Crystal	Case	Theory	Remark	Trap energy ET − EV for the +1/-1 transition, with respect to the GaSb valence band [eV]
threefold-coordinated Ga with a dangling bond, bonded to two Sb and one O, near the interface of Al2O3 on the Ga-terminated GaSb(001) surface	distance into GaSb from interface 1: 0.0 Å (upper cation-terminated (001) face of GaSb, Al2O3 overlayer)	r²SCAN	one site in one model; the same calculation in HSE06 failed its lab check on Si and SiC	0.13